First-principles data

PET-MAD-S 1.6 (machine-learned potential) gives the Ba-Cu-Sn-Bi compound Ba2Cu4Sn3Bi (P-4m2) (+2% biaxial strain in the (100) plane, other dimensions held) a strain energy per atom of 7.177 meV per atom and a mean in-plane stress (negative in compression) of 2.299 GPa. PET-OMat-S (machine-learned potential) gives vanadium nickel selenide (VNi3Se4) (Imm2) a polycrystalline shear modulus in the Voigt-Reuss-Hill approximation of 13.33 GPa, a Young's modulus E in the Hill approximation of 36.01 GPa, an ω_max(Γ) of the simulation cell of 344.2 cm-1, an energy relative to the ordered P-43m structure of 84.59 meV per atom, a VRH Poisson's ratio of 0.351 and a longitudinal wave velocity of the polycrystalline aggregate of 3.173 km s⁻¹. HSE06 gives CaSe3Si (Pm-3m) a B0 of 63 GPa. PBEsol predicts that Ba2UZnO6 (Fm-3m) (+3% biaxial strain in the (001) plane) has a static dielectric constant ε0 of 38.0.